At the DFT-r2SCAN level, neutral Ti_Zr in ordered Zr0.4Ti0.6N (Immm) (50-site supercell) shows a density of states within about 0.4 eV of the Fermi energy of 0.426 states/eV per atom. At the DFT-PBEsol level, lanthanum iron silicide (LaFeSi) (P4/nmm) shows a density of states within about 0.4 eV of the Fermi energy of 0.915 states/eV per atom. According to DFT-r2SCAN, neutral Sc_V in scandium vanadium boride (ScV2B6) (P6/mmm) (27-site supercell) has a density of states within about 0.4 eV of the Fermi energy of 0.235 states/eV per atom. According to BEEF-vdW, neutral H_i in strontium iridium silicide (SrIrSi) (P4/nmm) (24-site supercell) has a density of states within about 0.4 eV of the Fermi energy of 0.448 states/eV per atom. According to DFT-PBEsol, neutral Sr_i in Sr2CaAg2Al7 intermetallic (C2/m) (36-site supercell) has a density of states within about 0.4 eV of the Fermi energy of 0.396 states/eV per atom. According to EV93, Cu4HfZrTe6 (Cm) has a density of states within about 0.4 eV of the Fermi energy of 0.109 states/eV per atom. According to r2SCAN+rVV10, P_N in titanium zinc nitride (Ti3ZnN) (Cmcm) (sublattice concentration 1/6) has a density of states within about 0.4 eV of the Fermi energy of 0.636 states/eV per atom. According to DFT (LDA), A15 Mo3Si (Pm-3n) (remark: doubtful: the average over energy may be far from the value at the Fermi level itself, and can even change the other way) has a density of states within about 0.4 eV of the Fermi energy of 0.494 states/eV per atom. At the optB88-vdW level, Ti4ZnGeC2 (P-6m2) shows a density of states within about 0.4 eV of the Fermi energy of 0.537 states/eV per atom. According to rev-vdW-DF2, Si_Pt in L12 TiPt3 (sublattice concentration 1/24) (remark: doubtful) has a density of states within about 0.4 eV of the Fermi energy of 0.960 states/eV per atom. At the DFT-PBEsol level, neutral V_Pd in rhodium palladium silicide (Rh2PdSi2) (P4/mbm) (30-site supercell) shows a density of states within about 0.4 eV of the Fermi energy of 0.371 states/eV per atom. According to r2SCAN+rVV10, Ag_Ir (site 1 of 3) in lanthanum scandium iridium antimonide (La2ScIr4Sb3) (C222) (sublattice concentration 1/12) has a density of states within about 0.4 eV of the Fermi energy of 0.580 states/eV per atom. At the DFT-r2SCAN level, Si_Ge in barium magnesium silver germanide (BaMgAgGe2) (I-4m2) (sublattice concentration 1/10) shows a density of states within about 0.4 eV of the Fermi energy of 0.272 states/eV per atom. At the DFT (LDA) level, titanium tungsten arsenide (TiWAs2) (Pmc21) shows a density of states within about 0.4 eV of the Fermi energy of 0.459 states/eV per atom. At the r2SCAN+rVV10 level, In_Mg in MgTaPd6 intermetallic (P4/mmm) (sublattice concentration 1/4) shows a density of states within about 0.4 eV of the Fermi energy of 0.387 states/eV per atom. According to DFT-r2SCAN, Ga2SnBi2 intermetallic (I4/mmm) has a density of states within about 0.4 eV of the Fermi energy of 0.518 states/eV per atom.